According to harmonic transition-state theory on optB88-vdW//rev-vdW-DF2, the surface dissociation step O2(ad) → 2 O(ad) on ruthenium(10-15) (remark: the same calculation in rev-vdW-DF2 missed its lab check on barriers; it probably has a faster way to split) has a log10(k_1/s⁻¹), forward step, T = 200 °C of 13.0, a log10(k_1/s⁻¹), forward step, T = 300 °C of 13.1, a log10(k_1/s⁻¹), forward step, T = 400 °C of 13.1, a 300 °C reverse rate constant per site at unit coverages, log10(k/s⁻¹) of -17.7 and a log10 of the reaction probability per gas-surface collision at 300 °C of 0.0.

According to ωB97M-V//ωB97X-D3(BJ), the gas-phase dissociation YH(NHMe)2 → YH(NHMe) + NHMe (remark: not checked against measurements) has a 0 K bond dissociation energy of 3.96 eV.

At the hybrid DFT (HSE06) level, Cu_Zr point defect in suspended monolayer 1T-ZrS2 (remark: r2SCAN+rVV10 and HSE06 give different structures; such sites, shapes and spins missed their lab check) shows a distance from Cu to the nearest S atom, charge state q = -2 of 2.43 Å and a Bader net charge on copper in charge state -2 of 0.81 e.

According to DFT (r2SCAN), an O atom (bonded to 2 In and 2 Zn; 2.69 Å from the defect) at an O vacancy holding two H (charge 0; as two H on metals; the missing O was bonded to 2 Ga and 1 Zn; nearest metals Zn at 1.8 Å, Ga at 2.0 Å, Ga at 2.2 Å, In at 3.6 Å and Zn at 3.7 Å) in amorphous InGaZnO4 (cooled at 270 K/ps) (remark: not checked against measurements; a learned potential made the glass; includes a lasting rearrangement of the glass; with the core hole its sign may differ) has an O 1s BE shift (initial state only) vs. mean O BE of the defect-free film of 0.46 eV and a change in the atom's initial-state O 1s binding energy on introducing the defect of 0.11 eV.

At the r2SCAN on r2SCAN+rVV10 geometries level, a surface O atom (bonded to 2 Al, and to W of the adsorbate; 0.3 Å above the adsorbate-free surface's top heavy atom) beside reacted WF6 (split into F4W (on Al and O) and 2 × F (on Al)) on bare α-Al2O3(0001) (coverage 0.73 per nm²) (remark: other products may be lower; less sure, as electrons probably drifted into a level that the hole pulls down) shows a Bader atomic charge q(O) in the core-hole final state, hole charge counted of -0.81 e.

At the DFT-PBEsol level, ZrO2:Mg (Pca2₁, 3.12% cation-site substitution, 1.56% of O sites vacant for charge balance) ((001)-oriented film at +1% epitaxial strain, biaxial, one Zr31MgO63 special quasirandom structure, uniform switching through the Pbcm phase, oxygen ions passing through the cation planes) (remark: the same calculation in r2SCAN+rVV10 missed its lab check; real films switch at far lower fields) shows an intrinsic switching field from the maximum slope of the energy path, forward of 14.3 MV/cm and an intrinsic coercive field from the maximum slope of the switching path, backward of 14.1 MV/cm.

At the r2SCAN ΔSCF level, the zinc-aluminum pair (Zn_{Si}–Al_{Si}) in diamond cubic Si (charge -1, atom: Al with 3 Si at 2.41 Å and 1 Zn at 2.75 Å, part of the defect) (remark: such values missed their lab check, which had only other elements; one k-point can split like atoms by about 0.3 eV; less sure, as charge may have moved towards the hole) shows an Al 2p binding energy minus that of aluminum substituting for silicon in charge state -1 of 0.87 eV and a core-hole screening contribution to the Al 2p binding-energy shift with respect to substitutional Al_Si with charge -1 of -0.17 eV.

According to rev-vdW-DF2, N2O/Co(0001) (remark: some starts fell apart, so it may be short-lived) has a shortest interfacial N–Co bond, adsorbate N to surface Co of 1.86 Å, a shortest interfacial O–Co bond, adsorbate O to surface Co of 1.91 Å, an internal N-N bond length of the adsorbate of 1.32 Å and a r(N–O) within the adsorbate of 1.38 Å.

At the DFT (r2SCAN) level, an O atom (bonded to 4 In; to 3 In without the defect; 3.27 Å from the defect) at interstitial H (charge -1; as a hydroxyl; nearest metals In at 2.4 Å, In at 2.5 Å, In at 2.6 Å, In at 2.8 Å and In at 3.1 Å) in amorphous-phase In2O3 (remark: such values missed their lab check; a learned potential made the glass; the structure isn't a minimum in HSE06; metals trap two of the electrons, and in HSE06 such forms are almost never as stable as charge +1; includes a lasting rearrangement of the glass) shows a ¹⁷O quadrupolar coupling constant C_Q of 2.63 MHz and an electric-field-gradient (EFG) asymmetry η of 0.76.

According to HSE06-D3(BJ)//r2SCAN+rVV10, the etch step (*O)3SiCl + HF(g) + H2O(g) → (*O)2SiClF + *OH + H2O(g) (HF breaking the Si-O back bond, with H2O as the proton's relay) on OH-terminated SiO2(101) (α-cristobalite, single silanols, 4.9 OH nm⁻²) (1.63 nm² surface cell) (remark: not checked against measurements) has a simultaneous adsorption energy of both reactant molecules (below zero when bound) of -1.32 eV, a net energy change from isolated reactants to isolated products of 0.32 eV, a ΔE_r for the most favorable site identified (isolated reactants → isolated products) of -0.30 eV and an adsorbed product complex energy with respect to the isolated reactants of -0.13 eV.

According to RPBE, Mg on Sc's site in L12 Al3Sc [Pm-3m] (remark: not checked against measurements) has a diagonal component of the isotropic elastic dipole tensor, P_11 = P_22 = P_33 (positive for lattice expansion) of 1.1 eV.

At the r2SCAN + T-matrix and Boltzmann transport level, Mo on Sn's site in rutile SnO2 [P42/mnm] (charge +2, no free-carrier scattering, 1e20 defects/cm³) (remark: this method missed its lab check on dopants that give free carriers; the defect's scattering is probably a little low; the change in the bonds probably reaches beyond the atoms calculated) shows a mean defect-induced phonon scattering rate at 1.5 THz of 1.6 ns⁻¹, a mean defect-induced phonon scattering rate at 2 THz of 36 ns⁻¹, a mean defect-induced phonon scattering rate at 3 THz of 59 ns⁻¹, a mean defect-induced phonon scattering rate at 4 THz of 71 ns⁻¹, a mean defect-induced phonon scattering rate at 6 THz of 69 ns⁻¹ and a mean defect-induced phonon scattering rate at 8 THz of 130 ns⁻¹.

According to optB88-vdW//r2SCAN+rVV10, the reaction Hf(NMe2)4 → C8H23HfN4* + H* (by C-H scission; Hf(NMe2)4 = tetrakis(dimethylamido)hafnium) at a full inhibitor layer of acetic acid (bound by AcOH → C2H3O2* + ½ H2; 7.4 per nm²) on pristine W(110) (1.48 nm² supercell) (remark: not checked against measurements; the inhibitors move aside, over an unknown barrier) has a ΔE_TS (vs. separated reactants) of 2.09 eV, an E_a from the adsorbed state of 2.86 eV, a change in transition-state energy on inhibition, inhibited minus uninhibited, most favourable site on each surface of 5.02 eV and an E(adsorbed products) − E(separated reactants) of 0.88 eV.

At the r2SCAN+rVV10 on rescaled rev-vdW-DF2 geometries level, Mn in place of one Ir atom 4.4 Å below the Ir(111) surface (remark: the same calculation in rev-vdW-DF2 missed its lab check on pure metals) shows a substitution energy E_sub (references: gas-phase Mn atom, bulk solid Ir) of -4.34 eV.

At the r2SCAN-D4//PBE0-D3(BJ) level, the gas-phase reaction Rh(acac)3 → Rh(acac)2(CH3) + CH3C(O)CHCO (acac: acetylacetonate) (remark: the same calculation in ωB97M-V missed its lab check on main-group barriers; a bond opens before this saddle, over an unknown barrier) shows a single-step activation enthalpy at 298 K of 225.3 kJ/mol.

According to ωB97M-V/SMD//B3LYP-D4, the second intermediate in the aqueous cleavage of the Si-N bond of Si(NH2)2(OH)-NHSiH3 (a cluster model of silicon nitride) by HF with H3O⁺ (3 further explicit waters, etchant at 1 mol/L, its parts already together, associative path; at this point: adduct) has a Wiberg index of the scissile Si–N bond to the leaving group of 0.80, an intrinsic atomic orbital (IAO) charge on the Si center of 1.84 e, a leaving N atom charge (IAO) of -1.19 e and a new-bond Si–F Wiberg index of 0.58.

According to RPBE + defect scattering theory, a chlorine-on-silicon substitution in Ru2Si [Pnma, No. 62] (remark: not checked against measurements) has an isotropic average of the dilute-limit defect resistivity per at.% of 18.8 μΩ cm per at.%.

According to DFT (r2SCAN), an O atom (bonded to 4 In; 3.23 Å from the defect) at interstitial H (charge -1; as a hydroxyl; nearest metals In at 2.4 Å, Zn at 2.5 Å, In at 2.5 Å, In at 2.8 Å and In at 2.9 Å) in amorphous In-Ga-Zn oxide (In:Ga:Zn = 4:1:1) (remark: such values missed their lab check; a learned potential made the glass; metals trap two of the electrons, and in HSE06 such forms are almost never as stable as charge +1; includes a lasting rearrangement of the glass) has a ¹⁷O quadrupolar coupling constant C_Q of 1.11 MHz and an electric-field-gradient (EFG) asymmetry η of 0.85.

According to r2SCAN-D4//ωB97X-D3(BJ), the gas-phase dissociation SiH2F2 → SiH2F + F (remark: not checked against measurements) has a 0 K bond dissociation energy of 6.64 eV.

At the DFT (r2SCAN) level, an O vacancy with added F near the interface of amorphous Al2O3 on amorphous InGaZnO4 (0.4 Å into the amorphous Al2O3 from interface 2) (remark: one site in one model; not checked against measurements) shows an energy released on binding a free F atom, with the defect in charge state +1 both before and after of 6.61 eV.

According to hybrid DFT (HSE06), an O atom (bonded to 3 Al at 1.76 to 1.85 Å; 5.2 Å into the amorphous Al2O3 from the interface at the Ga face (0001) of GaN) in a stack of Al2O3 on GaN(0001) (remark: one small model of the interface; the glass has partly ordered) has a q_O (IAO, ground state) of -0.89 e.

According to r2SCAN+rVV10 on rescaled r2SCAN geometries, He bound to a monovacancy in Cu [Fm-3m, No. 225] (He coordinated by 12 Cu) (remark: not checked against measurements) has an interstitial He–vacancy binding energy without zero-point correction (positive = attractive) of 2.69 eV and a He–vacancy binding energy (relative to interstitial He, positive for attraction, with r2SCAN ZPE correction) of 2.70 eV.

According to ωB97M-V/C-PCM//B3LYP-D4, the aqueous cleavage of the Si-O bond of SiH3-OSiH3 (a cluster model of hydrogen silsesquioxane) by acid hydrolysis with H3O⁺ (3 further explicit waters, etchant at 1 mol/L, associative path) (remark: this method missed its lab check; probably too high, as the hydronium must stay beside the bond) has a Gibbs free energy of association of the separated reactants into the reactant complex at 25 °C of 43.0 kJ/mol, a ΔG for forming the first intermediate, an adduct, from the separate reactants at 25 °C of 77.8 kJ/mol, a ΔG(separated reactants → TS2) at 25 °C (H transfer) of 70.6 kJ/mol, a second-intermediate free energy referenced to the free reactants (adduct, 25 °C) of 65.0 kJ/mol, a G_rel of the 3rd TS (Si–O bond scission with H transfer, T = 25 °C, zero at isolated reactants) of 69.3 kJ/mol and a ΔG_PC relative to isolated reactants (T = 25 °C) of 51.8 kJ/mol.

At the rev-vdW-DF2 level, a single Hf_Si defect 4.4 Å beneath the Si-terminated (111) surface of C54-TiSi2 (axes chosen so that a < b < c) (remark: this method missed its lab check on pure metals; the clean surface is partly reconstructed) shows a substitutional formation energy E_form (Hf supplied by solid hafnium, Si removed to solid silicon) of 1.20 eV.

At the ωB97X-D3(BJ) level, the precursor complex in the gas-phase ligand metathesis of ScBr3 with SiH2Cl2 giving ScBr2Cl and SiH2BrCl (2S+1 = 1) shows a Si–Br separation for the bond created by the reaction of 3.43 Å and a Mayer bond order of the Si–Br bond formed in the reaction of 0.07.

At the r2SCAN+rVV10 level, the reaction O-H* + SiMe3Cl → O-SiMe3* + HCl (first ligand exchange) on hydroxylated HfO2 (monoclinic) (-111), 2.3 terminal + 2.3 bridging OH/nm^2 (1.31 nm² surface cell) shows a d(Si-O) of the new bond, product of 1.63 Å.

At the PBE0-D3(BJ)//ωB97X-D3(BJ) level, Cl⁻ formation from gaseous SiCl3 by electron-induced ion-pair dissociation, leaving SiCl2⁺ (remark: not checked against measurements) shows a thermochemical threshold E_th(0 K) of 8.93 eV.

According to hybrid DFT (HSE06), a germanium-on-nitrogen substitution in 2H-AlN (charge +1, spin 1, about Cs symmetry, nucleus: N with 4 Al at 1.86 to 1.90 Å, 3.05 Å from the atom with the most spin, mean of 2 alike) has a ¹⁴N HFC principal value A_ii (lowest in magnitude) of 6.07 MHz, a nitrogen-14 hyperfine interaction tensor eigenvalue with the middle absolute value of 6.12 MHz, a largest-magnitude principal value of the ¹⁴N hyperfine tensor of 12.8 MHz and a core-polarization contribution to the ¹⁴N isotropic hyperfine coupling constant of -2.04 MHz.

At the DFT (r2SCAN) level, GaN [P63mc, No. 186] (B4 structure, fully relaxed (pure) shear in the (11-22)[-1-123] system) shows a relative volume change at 1.4% shear strain of 0.0 %, a relative volume change at 3.5% shear strain of 0.0 %, a relative volume change at 7% shear strain of -0.1 %, a relative volume change at 10.5% shear strain of -0.2 %, a relative volume change at 14% shear strain of -0.4 % and a relative volume change at 17.5% shear strain of -0.7 %.

At the scalar-relativistic ωB97M-V level, the Xe + Ir system (two neutral atoms in free space) (lowest state identified, spin-unrestricted SCF) (remark: unlike r2SCAN's) shows a twice the total spin projection (2S_z) at 2.6 Å of 1.

At the r2SCAN+rVV10 level, polar orthorhombic (Pca21) Hf0.5Zr0.5O2 with Ti on 12.5% of the cation sites ((001) film, biaxial strain ε = 0%, one quasi-random cation arrangement in a Hf14Zr14Ti4O64 cell) shows an effective coordination of O atoms of 3.3 and a mean bond distance of O to its bonded neighbours of 2.113 Å.

At the r2SCAN+rVV10//rev-vdW-DF2 level, Mo(OH)Cl4* → MoOCl4* + H* on the Mo/Si-terminated (110) surface of tetragonal MoSi2 (remark: the same calculation in rev-vdW-DF2 missed its lab check) shows an energy barrier for the surface reaction from the adsorbed initial state of 1.57 eV.